With transition-state theory with Eckart tunneling on ωB97M-V//ωB97X-D3(BJ), we obtain for the gas-phase reaction C6H5NH2 + Si(NH2)(OSiH3)3 → NH3 + Si(OSiH3)3(NHC6H5) (second reactant: a molecular model of an amino group on oxide; surface modeled: silicon oxynitride) (remark: not checked against measurements) a log10 of the reaction efficiency k/k_coll at 100 °C in the high-pressure limit of -23.8, a log10 of the reaction efficiency k/k_coll at 200 °C in the high-pressure limit of -20.7, a log10 of the reaction efficiency k/k_coll at 300 °C in the high-pressure limit of -18.7 and a log10 of the reaction efficiency k/k_coll at 400 °C in the high-pressure limit of -17.1.
Calculations on an O atom (bonded to 2 In and 2 Zn; 2.61 Å from the defect) at an O vacancy holding two H (charge 0; as two H on metals; the missing O was bonded to 1 In, 1 Ga and 2 Zn; nearest metals In at 1.9 Å, Ga at 2.0 Å, Zn at 2.1 Å, Zn at 2.2 Å and Zn at 3.6 Å) in amorphous multicomponent oxide with In, Ga and Zn cations in a mole ratio of 2:1:1 with r2SCAN meta-GGA (remark: such values missed their lab check; a learned potential made the glass) yield an oxygen-17 quadrupolar coupling C_Q of -2.43 MHz and an asymmetry parameter η of the electric field gradient tensor of 0.59.
Calculations on Mg on Be's site in wurtzite BeO in P63mc (neutral) with DFT (PBEsol) yield a Mg–O distance to the 3 nearest O neighbors of 1.85 Å, a longitudinal force constant Φ_L(Mg–O) for the 3 O atoms nearest to Mg of 13.3 eV/Å², a separation between magnesium and its 4th closest neighboring oxygen atom of 1.88 Å and a Mg–O stretching force constant for the 4th nearest O atom of 11.2 eV/Å².
Calculations on a Ga atom (bonded to 4 O and 1 H; to 4 O without the defect; 1.88 Å from the defect) at interstitial H (charge -1; as H on metal; nearest metals In at 1.7 Å, Ga at 1.9 Å, Ga at 2.9 Å, In at 3.4 Å and In at 3.5 Å) in amorphous InGaZnO4 with r2SCAN meta-GGA (remark: such values missed their lab check; a learned potential made the glass; usually not the lowest form at this charge) yield a ⁷¹Ga C_Q of 20.3 MHz and an asymmetry parameter η of the electric field gradient tensor of 0.64.
Calculations on an O atom (neighbours Zn at 1.88 Å (which has 4 O), In at 2.05 Å (4 O), In at 2.17 Å (6 O); 2.76 Å from the defect) at interstitial H (charge -1; as H on metal; nearest metals In at 2.0 Å, In at 2.0 Å, In at 2.3 Å, Zn at 3.0 Å and Zn at 3.0 Å) in amorphous multicomponent oxide with In, Ga and Zn cations in a mole ratio of 4:2:3 with r2SCAN meta-GGA (remark: such values missed their lab check; a learned potential made the glass; usually not the lowest form at this charge; includes a lasting rearrangement of the glass) yield an oxygen-17 quadrupolar coupling C_Q of 3.37 MHz and an asymmetry parameter η of the electric field gradient tensor of 0.32.
With r2SCAN on r2SCAN+rVV10 geometries, we obtain for an O atom (bonded to 3 Rh of the surface) of reacted H2O2 (split into O (on Rh) and H2O (on Rh)) on pristine Rh(111) (coverage = 1.01/nm2) (remark: other products may be lower) an initial-state Bader charge of O (no core hole) of -0.76 e, an atoms-in-molecules (AIM) charge on O with the core vacancy present and its charge counted of -0.62 e and an adsorbate's uptake of Bader electrons in response to core ionisation (overstates the charge transfer) of 0.87.
With r2SCAN meta-GGA, we obtain for an In atom (neighbours O at 2.08, 2.10, 2.17, 2.17 and 2.18 Å; nearest metal In at 3.10 Å; 4.93 Å from the defect) at an O vacancy (charge +1; the missing O was bonded to 3 In and 1 Ga; nearest metals Ga at 1.8 Å, In at 2.3 Å, In at 2.6 Å, In at 2.7 Å and In at 3.7 Å) in amorphous multicomponent oxide with In, Ga and Zn cations in a mole ratio of 3:2:1 (remark: a learned potential made the glass; this form is never the stable one in HSE06) a l = 0 component of the spin population in the atom's PAW augmentation sphere of 0.003 electrons, a p-projected spin density integrated over the atomic PAW sphere of 0.001 electrons and a d-projected spin population within the atomic PAW sphere of 0.000 electrons.
Calculations on the gas-phase dissociation HfCp2F⁺ → HfCpF⁺ + Cp with ωB97M-V//ωB97X-D3(BJ) (remark: not checked against measurements) yield an energy change on dissociation at 0 K of 5.21 eV.
With PBE0-D3(BJ)//ωB97X-D3(BJ), we obtain for gaseous Ru(O)H⁻ (triplet, anion of: hydridooxoruthenium) (remark: a ground state's spin is unsure) a relative electronic energy of the quintet state (triplet = 0) of 0.14 eV.
Calculations on the gas-phase ion-pair formation e⁻ + NbF5(CO) → NbF5⁻ + CO⁺ + e⁻ with PBE0-D3(BJ)//ωB97X-D3(BJ) (remark: not checked against measurements) yield an E_th (thermochemical, 0 K) of 12.49 eV.
With r2SCAN meta-GGA, we obtain for monoclinic ZrO2 with a (011) twin boundary (remark: not checked against measurements) a W_sep (perfect crystal, cleaved on the boundary planes) of 3.16 J m-2.
Calculations on Cu(iPr-amd) adsorbed on Al-terminated θ-CuAl2(001) (iPr-amd: N,N'-diisopropylacetamidinate) with rev-vdW-DF2 (remark: this method missed its lab check) yield an adsorption energy (negative values indicate binding) of -4.31 eV and a reaction energy to form it from solid copper and gaseous CH4, NH3 and H2 of 5.27 eV.
With HSE06 hybrid DFT, we obtain for V_O with added H near the a-Al2O3/a-In3GaZn2O8 interface (1.3 Å into the a-In3GaZn2O8 from interface 1) (remark: one site in one model; a nearby site is lower; a lower state of another sort isn't counted; a lower structure may be missing; the passivant doesn't stay bonded at the defect; includes a wider rearrangement of the stack; not checked against measurements) an E_b(H) referenced to H interstitial 5.3 Å inside a-In3GaZn2O8, bound > 0, E_F = E_V of a-In3GaZn2O8 of -0.19 eV, an E_bind (> 0 if bound) relative to interstitial H 5.3 Å into amorphous In3GaZn2O8, E_F at mid-gap (a-In3GaZn2O8) of -0.19 eV and a hydrogen binding energy with respect to interstitial H 5.3 Å into amorphous In3GaZn2O8 (positive = bound), Fermi level at the conduction-band minimum of amorphous In3GaZn2O8 of -0.19 eV.
With r2SCAN meta-GGA, we obtain for MoSn2 in No. 180 an a of 5.511 Å and a lattice parameter c of 14.251 Å.
Calculations on single Bi adatom on a free-standing pristine 1H-MoS2 monolayer (adatom at its binding site) with r2SCAN+rVV10 (remark: this method missed its lab check) yield a distance from the sheet's mid-plane of 4.50 Å.
With r2SCAN+rVV10, we obtain for polar orthorhombic (Pca21) ZrO2 with Gd on 6.25% of the cation sites and compensating vacancies on 1.56% of the O sites ((001) film at -2% biaxial strain, one quasi-random Zr30Gd2O63 cell, single domain, axis 1 the long one and 3 along the polarization as counted from fluorite) (remark: not checked against measurements) a piezoelectric stress constant e31 of 1.96 C m⁻², a piezoelectric stress constant e32 of -2.14 C m⁻², a piezoelectric stress constant e15 of 0.23 C m⁻² and a piezoelectric stress constant e24 of 1.29 C m⁻².
Calculations on a Mo-on-Y substitution in cubic yttrium oxide in No. 206 (at the 8a Wyckoff position with 6 O nearest neighbours, average distance 2.28 Å) with HSE06 hybrid DFT yield a d_min(Mo–O), q = +3 of 1.93 Å, a displacement of Mo from the lattice site in charge state +3 of 0.00 Å, a d_min(Mo–O), q = +2 of 2.00 Å, a displacement of Mo from the lattice site in charge state +2 of 0.00 Å, a d_min(Mo–O), q = +1 of 2.06 Å and a displacement of Mo from the lattice site in charge state +1 of 0.00 Å.
With ωB97M-V/SMD//B3LYP-D4 with 12 explicit outer waters, we obtain for the aqueous [NbO(C4H4O6)(OH)2]⁻ ion (octahedral, singlet, ligand bound by 1 alcohol OH and 2 carboxyl O, protonated at alcohol O and coordinated alcohol O; ligand, in any protonation state: L-tartrate) a total IAO charge on the outer water molecules of -0.11 e.
With r2SCAN+rVV10//rev-vdW-DF2, we obtain for the reaction Ti(cyclo[CCHCHCHCHCH])(C6H6)* → Ti(C6H6)* + cyclo[CCHCHCHCHCH]* on Si-terminated C54-TiSi2(111) (remark: this method puts whole depositions too far uphill) a reaction energy relative to isolated adsorbed species, without coadsorbate interactions of -1.03 eV.
Calculations on a Cl atom (in Cl2MoO; bonded to Mo; accepting an H bond from O; one of 2 alike) of the adsorbed product of the step O-H* + O-MoOCl3* → (O)2MoOCl2* + HCl (earlier: MoOCl4 binds at O-H and loses Cl as HCl) on amorphous SiO2 with 4.1 OH per nm² (coverage 0.69 per nm²) with r2SCAN ΔSCF on r2SCAN+rVV10 geometries (remark: not checked against measurements; one small patch, and a learned potential made the glass; the surface is metastable, as it has a lower form; the product may have lower forms) yield a Cl 2p3/2 binding energy minus that of Cl bonded to Mo in gaseous MoOCl4 of -0.79 eV, a Cl 2p3/2 CLS in the initial-state approximation, relative to Cl bonded to Mo in isolated MoOCl4 molecules of -0.36 eV and a final-state contribution to the Cl 2p3/2 core-level shift relative to Cl bonded to Mo in gas-phase MoOCl4 of -0.43 eV.
Calculations on an isolated pair of neutral Zn and As atoms (lowest electronic state found, relative to the separate atoms) with scalar-relativistic r2SCAN (remark: not checked against measurements) yield an interatomic potential at 0.6 Å of 866.7 eV, an interatomic potential at 0.7 Å of 506.3 eV, an interatomic potential at 0.8 Å of 295.5 eV, an interatomic potential at 0.9 Å of 170.8 eV, an interatomic potential at 1 Å of 102.1 eV and an interatomic potential at 1.1 Å of 63.24 eV.
Calculations on polar orthorhombic (Pca21) ZrO2 with Sc on 3.12% of the cation sites and Ta on 3.12% of the cation sites (stress-free, one quasi-random Zr30ScTaO64 cell) with DFT-LDA (remark: not checked against measurements) yield a lattice constant a of 5.207 Å, a unit-cell dimension along the b axis of 5.008 Å and a lattice constant c of 5.024 Å.
Calculations on 3-atom Ti cluster on the Ta(110) surface (lowest-energy structure found, unreacted with the surface) with r2SCAN+rVV10 (remark: this method missed its lab check) yield a binding energy per atom relative to isolated adatoms (positive = bound) of 0.22 eV, an adatom detachment energy (one atom, final state an isolated adatom) of 0.44 eV, a ΔE per atom relative to bulk metal of 0.05 eV and an E_b/n relative to isolated gas-phase atoms (positive = bound) of 4.83 eV.
Calculations on gaseous Ni(nacnac)2 (nacnac: N,N'-dimethyl-2,4-pentanediiminato) with PBE0-D3(BJ) yield a coordination bond length Ni-N, central atom to ligand of 1.960 Å, an intrinsic atomic orbital charge on the central Ni of 1.19 e and a q_Bader(Ni), central atom of 1.13 e.